DFT results

compound; system; theory; remark; result
Al substituting for Cu at the coincidence interface of Al-terminated θ-CuAl2(001) with O-terminated α-quartz SiO2(0001); most favourable site, a single antisite atom per 1.08 nm², 3:5 in-plane cell ratio, misoriented by 15°, SiO2 strained 3.5%/-0.4%; r2SCAN; "an idealized interface, with no sites tried inside the SiO2; the partner has distorted"; "shortest Al-Cu bond length at the antisite atom 2.52 Å; distance from the Al antisite atom to the nearest other Al atom 2.62 Å; shortest Al-O bond length at the antisite atom 3.28 Å; volume of the Voronoi polyhedron around the Al antisite atom 17.8 Å³"
Al on the Cu site at the (101)[010] symmetric tilt grain boundary in θ-CuAl2; most stable site, one antisite atom per 0.92 nm²; r2SCAN; a lower structure of the clean boundary exists; "shortest Al-Cu bond length at the antisite atom 2.44 Å; distance from the Al antisite atom to the nearest other Al atom 2.60 Å; volume of the Voronoi polyhedron around the Al antisite atom 14.2 Å³"